{"compound": "BaCdO2", "space_group": "P3121", "method": "HSE", "remark": "without LO-TO splitting", "highest zone-center phonon [cm-1]": 550}
{"compound": "NiCuPb2", "space_group": "P-3m1", "method": "r²SCAN", "remark": "without LO-TO splitting", "highest zone-center phonon [cm-1]": 191}
{"compound": "MgCd5Te6", "space_group": "R3", "method": "r²SCAN", "remark": "without LO-TO splitting", "highest zone-center phonon [cm-1]": 241}
{"compound": "YbCo2", "space_group": "Fd-3m", "system": "under biaxial strain of +3% in the (001) plane", "method": "SevenNet-0 (machine-learned potential)", "remark": "without LO-TO splitting", "highest zone-center phonon [cm-1]": 213}
{"compound": "VPdNi", "space_group": "P-6m2", "method": "GGA-PBEsol", "remark": "without LO-TO splitting", "highest zone-center phonon [cm-1]": 275}
{"compound": "Be2SnSiAs4", "space_group": "I-4", "system": "under biaxial strain of -0.8% in the (110) plane", "method": "r²SCAN", "remark": "without LO-TO splitting", "highest zone-center phonon [cm-1]": 559}
{"compound": "CaAl2As2", "space_group": "R-3m", "method": "r²SCAN", "remark": "without LO-TO splitting", "highest zone-center phonon [cm-1]": 430}
{"compound": "MgBi2", "space_group": "I4122", "method": "PET-OMAD-S (machine-learned potential)", "remark": "without LO-TO splitting", "highest zone-center phonon [cm-1]": 234}
{"compound": "Ca3Zn5S5Se3", "space_group": "P3m1", "method": "r²SCAN", "remark": "without LO-TO splitting", "highest zone-center phonon [cm-1]": 381}
{"compound": "silver aluminum telluride (AgAlTe2)", "space_group": "Pmn21", "system": "under biaxial strain of +1.6% in the (100) plane", "method": "GGA-PBEsol", "remark": "without LO-TO splitting", "highest zone-center phonon [cm-1]": 344}
{"compound": "CuTl2PS2", "space_group": "I-4m2", "method": "GGA-PBEsol", "remark": "without LO-TO splitting", "highest zone-center phonon [cm-1]": 282}
{"compound": "GaAlO3", "space_group": "R3c", "method": "r²SCAN", "remark": "without LO-TO splitting", "highest zone-center phonon [cm-1]": 729}
{"compound": "Ir2InGa", "space_group": "P4/mmm", "method": "optPBE-vdW", "remark": "without LO-TO splitting", "highest zone-center phonon [cm-1]": 214}
{"compound": "AlPGeS", "space_group": "P3m1", "method": "rVV10", "remark": "without LO-TO splitting", "highest zone-center phonon [cm-1]": 423}
{"compound": "Rb2GeF4Br2", "space_group": "I4/mmm", "system": "under biaxial strain of +2.25% in the (100) plane", "method": "GGA-PBEsol", "remark": "without LO-TO splitting", "highest zone-center phonon [cm-1]": 552}
{"compound": "B3N2P", "space_group": "I-4m2", "method": "GGA-PBEsol", "remark": "without LO-TO splitting", "highest zone-center phonon [cm-1]": 1035}